First-principles data

Within r2SCAN, an O vacancy near the interface in HfO2/SiO2/Si(001) (2.3 Å into the amorphous SiO2 from interface 3, the second interface of SiO2 with HfO2, at a site bonded to 2 Si, Fermi level at the VBM of Si, against O2 molecules) (remark: one site in one model; includes a wider rearrangement of the stack; not converged with the cell's size; not checked against measurements) is found to have a formation energy for a defect charge of +2 of 6.60 eV.

Within RPBE//rev-vdW-DF2, CoCl on Si-terminated CoSi2(111) with 5.4 preadsorbed CH3 per nm² (1.12 nm² cell) (remark: the same calculation in rev-vdW-DF2 missed its lab check on clean surfaces; the surface itself rearranges) is found to have an E_form (ref. Co(s), HCl(g), H2(g)) of -1.00 eV and a ΔΔE_ads vs. clean surface (positive = weaker binding) of -0.05 eV.